First-principles data

1. ordered Cd0.8Zn0.2Te (I-4m2): PBEsol Debye temperature derived from elastic moduli 170.2 K
2. Rb2CaCdAs2 (P-4m2): PBEsol Debye temperature derived from elastic moduli 197.2 K
3. O2 Se2 Sn1 Sr2 (C2/m): SevenNet-l3i5 (machine-learned potential) Debye temperature derived from elastic moduli 225.0 K
4. ordered Cs0.25Rb0.75CN (Fmm2): N12 Debye temperature derived from elastic moduli 146.8 K
5. ordered CdSn0.5Si0.5As2 (I-4): PBEsol Debye temperature derived from elastic moduli 252.6 K
6. ordered GaAs0.8Sb0.2 (Imm2): PBEsol Debye temperature derived from elastic moduli 312.9 K
7. HgSbAs (P3m1): rev-vdW-DF2 Debye temperature derived from elastic moduli 142.4 K
8. GaAl2B2As5 (R3m): PBEsol Debye temperature derived from elastic moduli 419.4 K
9. La3RuSb (Pm-3m): PBEsol Debye temperature derived from elastic moduli 198.7 K
10. MgZn2SSe2 (I-4m2): PBEsol Debye temperature derived from elastic moduli 277.4 K
11. Na2ScInI6 (R3): PBEsol Debye temperature derived from elastic moduli 109.6 K
12. ordered ZnSe0.25Te0.75 (Cmmm): PBEsol Debye temperature derived from elastic moduli 225.4 K